Sc3Zr2Si3 (P63/mcm)
functional: DFT (r2SCAN)
average vacancy-set energy: 2.36 eV

Ta<sub>2</sub>MnFe<sub>3</sub> (P6<sub>3</sub>/mmc, #194)
functional: DFT (r2SCAN)
average vacancy-set energy: 2.43 eV